DFT results

rev-vdW-DF2 run on CsRhSe2(11-20) surface in P-3m1, 7.7 Å thick layer finished: VBM depth below vacuum = 3.2 eV
PET-OMat-S (machine-learned potential) run on Y3GeTe2 in C2/m, Te-site I (site 1 of 3), 1 out of 12 finished: substitution energy = 1.1 eV